DFT results

Calculations on ZnCuPt₂La in I-4m2, No. 119 with DFT (r2SCAN) yield a Cu 3d PDOS per atom integrated over occupied states of 9.8, an occupied Cu 3d band centre relative to EF of -2.64 eV, a Zn 3d PDOS per atom integrated over occupied states of 10 and an occupied Zn 3d band centre relative to EF of -7.36 eV.
Calculations on AgBiO₅As in C2/c, No. 15 with DFT (r2SCAN) yield a volume of 14.9 A^3/atom.